{"compound": "scheelite-type barium tungstate", "measured": "formation enthalpy -407 kcal/mol (298 K)", "method": "HSE06+D3", "formation energy per atom [eV/atom]": -2.68}
{"compound": "Ta2ZnGa5", "space_group": "P-4m2", "method": "r²SCAN", "formation energy per atom [eV/atom]": -0.22}